DFT results

A Ni dopant on a Zn site (NiZn) in zinc-blende SZn in No. 216 (sublattice concentration 1/16) was studied in r²SCAN (remark: doubtful: the run may have ended in a false, metastable or unconverged electronic or spin state), where its ΔE_sub equals 1.9 eV. A neutral F vacancy (VF) (4-fold site) in F3Li2Rb in No. 139 (cell size N_atoms = 30) was studied in WC, where its M_tot per cell equals 1 Bohr magnetons and its maximum spin magnetic moment on a single atom equals 0.024 Bohr magnetons. SiGe in C2 was studied in optB86b-vdW, where its calculated minimum direct band gap equals 1.196 eV. Within SevenNet-l3i5 (machine-learned potential), the Ba2OP2Sr2(100) surface in No. 139 (4.8 Å thick film) is found to have a surface energy γ of 0.4 J m-2.